Calculated properties

Calculations on the (101)[010] symmetric tilt grain boundary in C11b MoSi2 (laterally clamped tension normal to the boundary at 0 K, bicrystal with 30 sites, least width 3.2 Å, boundary spacing 15 Å, 450 eV energy cutoff, clean bicrystal length as gauge length, tension counted positive) with RPBE (remark: not fully relaxed) yield a normal traction at 16.5% strain of 23.8 GPa and a normal traction at 18% strain of 23.9 GPa. With r²SCAN ΔSCF on r²SCAN+rVV10 geometries, we obtain for a Br atom (in Br2Si; bonded to Si, and to Ir of the surface) of reacted SiBr4 (split into Br2Si (on Ir and O) and 2 × Br (on Ir)) on Ir(111)-(2×2) with 0.25 ML of O in fcc sites (adsorbate coverage of 0.98 per nm²) (remark: not checked against measurements; other products may be lower) a BE(Br 3d5/2) + Φ(adsorbate-free surface) − BE(Br 3d5/2, Br bonded to Si in SiBr4 gas) of -1.94 eV, a Br 3d5/2 BE shift, initial-state part (adsorbate-free surface WF added, reference: Br bonded to Si in gas-phase SiBr4) of 0.76 eV and an electronic relaxation part of the work-function-corrected bromine 3d5/2 XPS shift vs. Br attached to Si in SiBr4 vapour (Φ of the adsorbate-free surface added) of -2.70 eV.